DFT results

crystal & system & functional & remark & Huang Rhys factor (charge +2, from the geometry of charge +1) & effective phonon energy (charge +2, along the +2/+1 configuration coordinate) [meV] & Huang Rhys factor (charge +1, from the geometry of charge +2) & effective phonon energy (charge +1, along the +2/+1 configuration coordinate) [meV] \\
\hline
alpha-quartz SiO2 & C_O-K_i pair, M_tot = 1 μ_B at q = +2, M_tot = 2 μ_B at q = +1, metastable state at q = +1 & HISS & it has rearranged away from the named sites; a lower electronic state was found; one vibration describes it poorly; such values missed their lab check & 47 & 48 & 240 & 20 \\